First-principles data

* Si(111), with one H on each top Si atom, etch step (*Si)SiF3 + HCl(g) → *SiH + SiClF3(g) (HCl breaking the last Si-Si back bond), 1.15 nm² cell: r²SCAN+rVV10 zero-point contribution to the activation barrier measured from the adsorbed reactant -0.05 eV, change in zero-point energy from the separated reactants to the transition state -0.02 eV, ZPE correction to the reactant adsorption energy 0.03 eV, zero-point energy correction to the reaction energy from separated reactants to separated products 0.05 eV
* OH-terminated α-Al₂O₃(0001) with a bridging-OH coverage of 15.3 per nm², reaction O-H* + Si2H6 → O-SiH3* + SiH4 (first ligand exchange), 1.37 nm² slab cell: r²SCAN+rVV10 ZPE contribution to the surface reaction barrier Ea, referenced to the adsorbed reactant -0.05 eV, ZPE correction to the apparent activation barrier, measured from the separated reactants -0.01 eV, zero-point energy correction to the adsorption energy before reaction 0.04 eV, zero-point energy correction to the reaction energy from the separated reactants to the separated products -0.09 eV
* amorphous SiO2 with 4.1 OH per nm², reaction O-H* + O-Mo(NtBu)2(NMe2)* → (O)2Mo(NtBu)2* + HNMe2 (later ligand exchange; following O-H* + Mo(NtBu)2(NMe2)2 → O-Mo(NtBu)2(NMe2)* + HNMe2; the grafted Mo is bonded to one O of the surface), 1.45 nm² cell: r²SCAN+rVV10 (remark: one patch of a glass that a learned potential made) ZPE correction to the barrier -0.01 eV
* clean Ge(111)-2x2, adatom model, reaction PH3(g) → PH2* + H* (dissociative adsorption; PH2 goes to the Ge rest atom and H to the Ge adatom) at an adatom and the nearest rest atom (bare Ge and bare Ge), 1.66 nm² slab cell: r²SCAN+rVV10 ZPE contribution to the surface reaction barrier Ea, referenced to the adsorbed reactant -0.12 eV, ZPE correction to the apparent activation barrier, measured from the separated reactants -0.04 eV, zero-point energy correction to the adsorption energy before reaction 0.08 eV, change in zero-point energy from the separated reactants to the product 0.03 eV
* otherwise clean Si(001)-(2×1) surface, reaction F* + H* → HF(g) (recombinative desorption) at neighbouring atoms of two dimers in one row (Ge-F and Ge-H), 2.36 nm² slab cell: r²SCAN+rVV10 ZPE correction to the barrier -0.09 eV
* pristine α-MoO₃(010), ligand transfer O* + NbF5 → O-NbF4* + F*, which hands F to a top Mo atom (originally bonded to 6 O), lateral cell area of 1.29 nm²: r²SCAN+rVV10 (remark: the slab may be too thin) zero-point energy contribution to the activation energy from the adsorbed state 0.01 eV, zero-point vibrational energy correction to the TS energy, with separated reactants as the zero of energy 0.03 eV, zero-point correction to the adsorption energy before reaction 0.03 eV, ΔE_ZPE for the reaction, from isolated reactants to product 0.03 eV
* bare TiO₂-terminated tetragonal SrTiO₃(001), etch step CF3I(g) → CF3 (on 1 O and 1 Ti) + I (on 1 Ti) (CF3I breaking its C-I bond), lateral cell area of 1.21 nm²: r²SCAN+rVV10 zero-point energy contribution to the activation energy from the adsorbed state -0.04 eV, zero-point vibrational energy correction to the TS energy, with separated reactants as the zero of energy -0.02 eV, zero-point correction to the adsorption energy before reaction 0.02 eV, ΔE_ZPE for the reaction, from isolated reactants to product 0.07 eV
* InN(0001) with co-adsorbed H on surrounding sites, reaction NH3(g) + CH3* → NH2* + CH4(g) (exchange with a surface group; the molecule's H atom bonds to the surface group's C atom, and the rest of the molecule stays on the surface) at a surface In atom, 0.75 ML H coverage, H on an adjacent In, 1.30 nm² surface cell: r²SCAN+rVV10 ZPE contribution to the surface reaction barrier Ea, referenced to the adsorbed reactant -0.16 eV, ZPE correction to the apparent activation barrier, measured from the separated reactants -0.04 eV, zero-point energy correction to the adsorption energy before reaction 0.12 eV, zero-point energy correction to the reaction energy from the separated reactants to the separated products 0.04 eV
* AlN(101̄0) passivated with NH₂ on Al and H on N, one on each top-layer atom, reaction N-H* + AlMe3 → N-AlMe2* + CH4 (first ligand exchange), 0.93 nm² slab cell: r²SCAN+rVV10 (remark: other bonds change too) ZPE contribution to the surface reaction barrier Ea, referenced to the adsorbed reactant -0.11 eV, ZPE correction to the apparent activation barrier, measured from the separated reactants -0.05 eV, zero-point energy correction to the reaction energy from the separated reactants to the separated products -0.01 eV
* otherwise unpassivated In₀.₅Ga₀.₅As(110) surface, reaction CH3* + H* → CH4(g) (recombinative desorption) at two bonded surface atoms (Ga-CH3 and As-H), 1.46 nm² slab cell: r²SCAN+rVV10 (remark: one random arrangement of the alloy) ZPE correction to the barrier -0.07 eV, zero-point energy correction to the reaction energy to the separated products 0.04 eV
* amorphous-phase AlF₃, ligand transfer F* + SiCl2(CH3)2 → Cl* + SiFCl(CH3)2, which hands Cl to a top Al atom (originally bonded to 5 F), lateral cell area of 1.39 nm²: r²SCAN+rVV10 (remark: one site of one small amorphous model) zero-point energy contribution to the activation energy from the adsorbed state 0.00 eV, zero-point vibrational energy correction to the TS energy, with separated reactants as the zero of energy 0.02 eV, zero-point correction to the adsorption energy before reaction 0.03 eV, zero-point energy correction to the reaction energy, from separated reactants to separated products 0.00 eV
* bare monoclinic HfO2(001), etch step (*Cl)3(*O)(*OH)HfCl → the surface without it + HfCl4(g) (HfCl4 leaving; once the site has reacted with 4 HCl), 1.06 nm² cell: r²SCAN+rVV10 (remark: it's only for a move to another site; the saddle may be that of another motion; the surface is metastable, as it has a lower form) zero-point correction to the activation barrier (from an intermediate) 0.00 eV
* Ru(0001) with 6.0 Cl per nm² on its terrace, etch step *RuCl + *Cl → RuCl2(g) (the Ru is an adatom, and takes Cl from the terrace), 1.01 nm² cell: r²SCAN+rVV10 ΔZPE of the barrier -0.01 eV
* bare amorphous InGaZnO4, etch step CH2F2(g) → CH2F (on 1 O) + F (on 2 Zn) (CH2F2 breaking its C-F bond), 1.16 nm² cell: r²SCAN+rVV10 (remark: one patch of a glass that a learned potential made) zero-point contribution to the activation barrier measured from the adsorbed reactant -0.04 eV, change in zero-point energy from the separated reactants to the transition state 0.00 eV, ZPE correction to the reactant adsorption energy 0.04 eV, ΔZPE_rxn (separated reactants → product) 0.03 eV
* clean InP(110), reaction Hf(NMe2)4 → Hf(NMe2)3* + NMe2* (dissociative adsorption), 1.47 nm² slab cell: r²SCAN+rVV10 (remark: the saddle may be that of another motion) ZPE contribution to the surface reaction barrier Ea, referenced to the adsorbed reactant -0.04 eV, ZPE correction to the apparent activation barrier, measured from the separated reactants 0.01 eV
* H-covered diamond(001)-2×1, reaction H* + H* → H2(g) (recombinative desorption) at the two atoms of one dimer (C-H and C-H), 1.01 nm² slab cell: r²SCAN+rVV10 (remark: its electronic state is in doubt; the saddle may be that of another motion) ZPE correction to the barrier -0.33 eV
* β-Si₃N₄(0001) bearing 6.0 NH₂ groups and 6.0 NH groups per nm², reaction N-Hf(NMe2)3* + NH3 + NH3 → N-Hf(NH2)(NMe2)2* + HNMe2 + NH3 (co-reactant's ligand exchange; following N-H* + Hf(NMe2)4 → N-Hf(NMe2)3* + HNMe2; the grafted Hf is bonded to one NH and one NH2 of the surface), 1.50 nm² slab cell: r²SCAN+rVV10 ZPE contribution to the surface reaction barrier Ea, referenced to the adsorbed reactant -0.20 eV, ZPE correction to the apparent activation barrier, measured from the separated reactants -0.01 eV, zero-point correction to the co-adsorption energy of both molecules before reaction 0.19 eV, zero-point energy correction to the reaction energy from the separated reactants to the separated products 0.08 eV